Calculated properties

HNiOCl (R3m, #160) by DFT (r2SCAN) -> V/N 13.1 Å^3/atom